Simulation summary

formula, symmetry, case, theory, "log10 of F's tracer diffusion coefficient (or its upper limit) at 800 K with 2% of its sites empty, in dynamics under a universal potential [cm²/s]", "log10 of F's ionic conductivity (or its upper limit) at 800 K with 2% of its sites empty, in dynamics under a universal potential [S/cm]", "activation energy of F's diffusion with 2% of its sites empty, in dynamics under a universal potential [eV]"
CaMn2F6, "C2/m, no. 12", "element: F, temperature: 800, vacancies: 2", "PET-OMat, by classical dynamics", -5.93, -0.63, 0.63